PBE gives tetragonal HfSnO4 (P-4m2) a theoretical smallest direct gap of 2.137 eV.
HSE06@PBE gives AlB2N3 (Cm) (-1.2% biaxial strain in the (001) plane) a theoretical smallest direct gap of 5.067 eV.